Compound  Space group  Case  Theory  Remark  Result
amorphous InGaZnO4 surface with OH at an areal density of 6.9 nm⁻²  -  surface Ga atom (bonded to 3 O, and to F of the adsorbate; 1.4 Å below the adsorbate-free surface's top heavy atom) beside intact adsorbed BF3, adsorption density 0.86 nm⁻²  r²SCAN on r²SCAN+rVV10 geometries  one small patch, and a learned potential made the glass; the surface is metastable, as it has a lower form; partly dissociated, with a bond stretched by over 18%; a bond of the surface opens  Bader effective charge of gallium in the ground state 1.93 e; Q_Bader of Ga (final state, incl. core-hole charge) 2.33 e
CsCl-type RuSi  -  -  r²SCAN+rVV10//rev-vdW-DF2  -  harmonic formation enthalpy at 298 K -0.665 eV/atom
an extra Mo atom in hydrogenated amorphous silicon, with 10% H  -  charge +1, Fermi level at mid-gap, mean over cells' lowest sites  DD-PBE0 on r²SCAN geometries  not checked against measurements; a learned potential made the glass; charge or spin leaves the guest in some cells; an electronic state is unsure; the glass settled further in some cells  solution energy relative to a free molybdenum atom -5.34 eV
hydroxylated α-Al2O3(0001), with 15.3 bridging OH per nm²  -  reaction O-SiMe3* + NH3 → O-H* + SiMe3(NH2) (inhibitor's displacement; following O-H* + SiMe3(NMe2) → O-SiMe3* + HNMe2; the grafted Si is bonded to one O of the surface), 1.37 nm² cell  transition-state theory on rev-vdW-DF2//r²SCAN+rVV10  not checked against measurements  log₁₀ of the first-order rate constant for reaction from the adsorbed state, in s⁻¹, at 300 °C -6.8; log₁₀ of the first-order rate constant for reaction from the adsorbed state, in s⁻¹, at 400 °C -4.1
gas-phase insertion Si(CH3)3(N(CH3)2) + SiCl2 → CH3N(CH3)Si(CH3)2SiCl2CH3  -  -  transition-state theory with Eckart tunneling on ωB97M-V//ωB97X-D3(BJ)  this method missed its lab check on rates; may be far slower at low pressure  log10(k_∞/cm³ molecule⁻¹ s⁻¹) at 100 °C -29.5; log10(k_∞/cm³ molecule⁻¹ s⁻¹) at 200 °C -26.7; log10(k_∞/cm³ molecule⁻¹ s⁻¹) at 300 °C -24.9; log10(k_∞/cm³ molecule⁻¹ s⁻¹) at 400 °C -23.6
o-HfO2  Pca21  magnesium incorporated on the hafnium sublattice, energetically preferred configuration in each charge state  DD-r²SCAN  not checked against measurements  P_min (q = -2, E_F at VBM), lowest principal value of the elastic dipole tensor P_ij (P > 0 for expansion) -0.4 eV; P_2 (principal elastic dipole components ordered P_1 ≤ P_2 ≤ P_3, positive = expansive), q = -2, E_F = E_VBM 4.9 eV; largest principal value of the elastic dipole tensor in charge state -2 with the Fermi level at the VBM (positive for lattice expansion) 6.8 eV
aqueous Si-O scission with NH3 as the etching species (SiF3-OSi(OH)3 cluster for SiO2)  -  associative pathway, 3 additional explicit waters, etchant concentration 1 mol/L  ωB97M-V/SMD//B3LYP-D4  this method missed its lab check  electronic energy of the reactant complex relative to the isolated reactants -59.9 kJ mol⁻¹; electronic energy of TS1 (Si–N bond formation) relative to the isolated reactants -43.1 kJ mol⁻¹; electronic energy ΔE of the first intermediate (an adduct) with the separated reactants as zero -97.4 kJ mol⁻¹; relative electronic energy of TS2 (Si–O bond forming, separated reactants = 0) -77.4 kJ mol⁻¹; ΔE_el(separated reactants → adduct IM2) -106.8 kJ mol⁻¹; electronic energy of the third transition state (2 hydrogen transfers) with respect to the isolated reactants -75.9 kJ mol⁻¹
Ru(0001) slab, initially bare, with Cl surface coverage of 4.0 atoms per square nanometre  -  A = 0.76 nm² per surface cell  rev-vdW-DF2//r²SCAN+rVV10  r2SCAN+rVV10 missed its lab check on level shifts  work function (WF) 5.06 eV; change in surface work function compared with the surface before modification -0.17 eV